Simulation summary

We ran r²SCAN on α-ThSi2-type LaSi2 (I41/amd) and found that its frequency of the lowest Γ-point optical mode (negative values denote imaginary frequencies) is 106.3 cm-1.
We ran MACE-MPA-0 (machine-learned potential) on V₂CrFe₉ (P4/mmm, No. 123) (remark: without LO-TO splitting) and found that its highest optical phonon frequency at Γ is 205 cm-1.
We ran r²SCAN on Na2Li2CaBi2 (R-3m) and found that its bulk elastic modulus is 27 GPa.
We ran PET-OMat-S (machine-learned potential) on Sc₅HfLi₄ (P4/mmm, No. 123) (keeping the Sc₅HfCu₄ lattice) and found that its Hill-averaged shear modulus G_H is 27.50 GPa, its VRH Young's modulus is 72.40 GPa, its elastic stiffness constant C11 is 97.21 GPa, its elastic stiffness constant C12 is 50.59 GPa, its elastic stiffness constant C13 is 54.71 GPa and its elastic stiffness constant C33 is 79.09 GPa.